Calculated properties

- Ta4N5 (No. 87), Ge_N center, lowest of the nonequivalent sites, elemental-reference or zero-vacancy-energy bounds for the rich limits, equilibrium with other compounds disregarded: optB86b-vdW on r2SCAN geometries (remark: not checked against measurements) solution energy (Ta-rich, Ge from bulk Ge) 3.17 eV, solution energy (N-rich, Ge from bulk Ge) 5.21 eV